Simulation summary

| formula | system | method | electron affinity (EA) [eV] |
|---|---|---|---|
| γ-calcium orthogermanate(1 0 0) surface | Ca-terminated, with 2 O beneath, from the bulk band edges | DFT (r2SCAN) | 0.6 |